Simulation summary

A15 V3Si ((001)-plane biaxial strain: +3%) was studied in r2SCAN+rVV10, where its electronic DOS in a window of about ±0.2 eV centered on the Fermi energy equals 1.121 states/eV per atom. Within DFT (PBEsol), NiAs-type IrSn is found to have an electronic DOS in a window of about ±0.2 eV centered on the Fermi energy of 0.390 states/eV per atom and an average Fermi velocity of 7.811 10⁵ m/s. FeCo2NiB2 (Cm) was studied in RPBE, where its electronic DOS in a window of about ±0.2 eV centered on the Fermi energy equals 1.028 states/eV per atom, its spin polarisation near the Fermi level equals -47.50 % and its largest on-site spin moment equals 1.985 Bohr magnetons. Within r2SCAN+rVV10, Sn4SiC3 (Pmm2) is found to have an electronic DOS in a window of about ±0.2 eV centered on the Fermi energy of 0.346 states/eV per atom. Within r2SCAN meta-GGA, HfTi2 (C2/m) (uniaxially strained by +2.4% along [001]) is found to have an electronic DOS in a window of about ±0.2 eV centered on the Fermi energy of 0.934 states/eV per atom, an E(ε) − E(0) of 4.400 meV atom⁻¹ and a uniaxial tensile stress (negative in compression) of 3.112 GPa. Sr2BiNbO6 (P4/mmm) was studied in LAK, where its electronic DOS in a window of about ±0.2 eV centered on the Fermi energy equals 0.123 states/eV per atom. Within DFT-LDA, HgMgSeTe (P4/mmm) is found to have an electronic DOS in a window of about ±0.2 eV centered on the Fermi energy of 0.275 states/eV per atom, an average Fermi velocity of 7.750 10⁵ m/s, an isotropic shear modulus μ (Hill approximation) of 29.85 GPa, a Young's modulus (Voigt–Reuss–Hill average) of 77.59 GPa, a c11 of 110.4 GPa and a c12 of 53.10 GPa. NiAs-type NiBi was studied in DFT (PBE), where its electronic DOS in a window of about ±0.2 eV centered on the Fermi energy equals 0.672 states/eV per atom, its average Fermi velocity equals 5.857 10⁵ m/s, its Drude ħω_p (rms average over x, y and z) equals 6.252 eV, its intraband plasma frequency ωp (E ∥ ab) equals 6.543 eV, its Drude plasma energy ħω_p along the c axis equals 5.626 eV and its ρ × λ (directional average) equals 9.039 10⁻¹⁶ Ω m². HfTiN2 (Pmmn) (on the lattice of HfZrN2) was studied in r2SCAN meta-GGA, where its electronic DOS in a window of about ±0.2 eV centered on the Fermi energy equals 0.341 states/eV per atom. Within r2SCAN+rVV10, TaNb3As2P2 (Pmm2) is found to have an electronic DOS in a window of about ±0.2 eV centered on the Fermi energy of 0.155 states/eV per atom. WCoCuAl (P4mm) was studied in DFT-LDA, where its electronic DOS in a window of about ±0.2 eV centered on the Fermi energy equals 0.585 states/eV per atom and its average Fermi velocity equals 3.526 10⁵ m/s. Within DFT-LDA, VMoN2 (P4/mmm) is found to have an electronic DOS in a window of about ±0.2 eV centered on the Fermi energy of 0.796 states/eV per atom, an average Fermi velocity of 4.033 10⁵ m/s and a largest on-site spin moment of 0.001 Bohr magnetons. C15 TiCo2 (Fd-3m) was studied in r2SCAN meta-GGA, where its electronic DOS in a window of about ±0.2 eV centered on the Fermi energy equals 1.295 states/eV per atom. Within PW91, Nb2CSi (Pmmn) (at 4 GPa) is found to have an electronic DOS in a window of about ±0.2 eV centered on the Fermi energy of 0.546 states/eV per atom. Within DFT-LDA, Ni6GaSn (P-6m2) ((0001)-plane biaxial strain: +1.2%) (remark: doubtful) is found to have an electronic DOS in a window of about ±0.2 eV centered on the Fermi energy of 0.709 states/eV per atom. Within DFT (PBEsol), NiGaAs (F-43m) (at the lattice parameters of NiSiAs) is found to have an electronic DOS in a window of about ±0.2 eV centered on the Fermi energy of 0.316 states/eV per atom, an average Fermi velocity of 6.955 10⁵ m/s and a largest on-site spin moment of 0.000 Bohr magnetons. Within DFT (PBE), PtCoPd (P3m1) is found to have an electronic DOS in a window of about ±0.2 eV centered on the Fermi energy of 1.112 states/eV per atom, an average Fermi velocity of 3.668 10⁵ m/s, a spin polarisation near the Fermi level of -66.22 % and a largest on-site spin moment of 2.008 Bohr magnetons. body-centered cubic La was studied in WC, where its electronic DOS in a window of about ±0.2 eV centered on the Fermi energy equals 2.769 states/eV per atom and its average Fermi velocity equals 3.181 10⁵ m/s. W2Pt (Fm-3m) was studied in r2SCAN+rVV10, where its electronic DOS in a window of about ±0.2 eV centered on the Fermi energy equals 1.187 states/eV per atom and its average Fermi velocity equals 4.324 10⁵ m/s. CoAl (R-3m) (-1% biaxial strain in the (0001) plane) was studied in LAK, where its electronic DOS in a window of about ±0.2 eV centered on the Fermi energy equals 0.493 states/eV per atom, its average Fermi velocity equals 4.803 10⁵ m/s, its spin polarisation near the Fermi level equals -41.49 % and its largest on-site spin moment equals 1.543 Bohr magnetons. Within DFT (PBEsol), Pt3Fe2Ni (Pmm2) is found to have an electronic DOS in a window of about ±0.2 eV centered on the Fermi energy of 0.858 states/eV per atom, a spin polarisation near the Fermi level of -23.18 % and a largest on-site spin moment of 2.933 Bohr magnetons. Within r2SCAN meta-GGA, TiTaRu2 (Fm-3m) (remark: doubtful) is found to have an electronic DOS in a window of about ±0.2 eV centered on the Fermi energy of 0.764 states/eV per atom. NiHg (Pm-3m) was studied in DFT (PBEsol), where its electronic DOS in a window of about ±0.2 eV centered on the Fermi energy equals 0.608 states/eV per atom and its average Fermi velocity equals 5.534 10⁵ m/s. PtNiGeSi (Pmc21) (shear strain of +0.75% between the [001] and [100] directions) was studied in DFT (PBEsol), where its electronic DOS in a window of about ±0.2 eV centered on the Fermi energy equals 0.255 states/eV per atom, its E(ε) − E(0) equals 0.225 meV atom⁻¹ and its tangential stress equals 0.704 GPa. AuCuSn2 (P-3m1) (uniaxially strained by -2.4% along [0001]) was studied in DFT (PBE), where its electronic DOS in a window of about ±0.2 eV centered on the Fermi energy equals 0.338 states/eV per atom, its average Fermi velocity equals 11.37 10⁵ m/s, its E(ε) − E(0) equals 4.736 meV atom⁻¹ and its uniaxial tensile stress (negative in compression) equals -3.040 GPa. Within DFT-LDA, MoAsI (P-6m2) (at 1.5 GPa) is found to have an electronic DOS in a window of about ±0.2 eV centered on the Fermi energy of 0.753 states/eV per atom. Within DFT (PBE), Mn (Fm-3m) is found to have an electronic DOS in a window of about ±0.2 eV centered on the Fermi energy of 1.418 states/eV per atom and an average Fermi velocity of 4.163 10⁵ m/s. CSi3 (R3m) was studied in DFT (PBE), where its electronic DOS in a window of about ±0.2 eV centered on the Fermi energy equals 0.184 states/eV per atom and its average Fermi velocity equals 6.543 10⁵ m/s. Experiment gives unstrained MnAs (NiAs type, P63/mmc) an ordered moment of 3.5 μB (powder, for Mn, 130 K, magnetic form factor extrapolated to zero scattering vector, neutron diffraction). MnAs (Pnma) ((001)-plane biaxial strain: -0.5%) was studied in DFT-LDA, where its electronic DOS in a window of about ±0.2 eV centered on the Fermi energy equals 0.565 states/eV per atom, its spin polarisation near the Fermi level equals -21.88 % and its largest on-site spin moment equals 1.911 Bohr magnetons. Within PBE+U, V2O (C222) is found to have an electronic DOS in a window of about ±0.2 eV centered on the Fermi energy of 0.757 states/eV per atom and an average Fermi velocity of 1.891 10⁵ m/s. Within r2SCAN meta-GGA, ThIrPb (P-62m) is found to have an electronic DOS in a window of about ±0.2 eV centered on the Fermi energy of 0.232 states/eV per atom. SrBi (Cmcm) was studied in DFT (PBE), where its electronic DOS in a window of about ±0.2 eV centered on the Fermi energy equals 0.800 states/eV per atom and its average Fermi velocity equals 4.016 10⁵ m/s.